Q: What does HSE06 give for ScPt2Zn3 (P6/mmm) (-0.5% biaxial strain in the (0001) plane)?
A: The density of states within about 0.2 eV of the Fermi level is 0.495 states/eV per atom, the energy relative to the unstrained cell is 0.512 meV/atom and the mean in-plane stress, positive in tension is -1.081 GPa.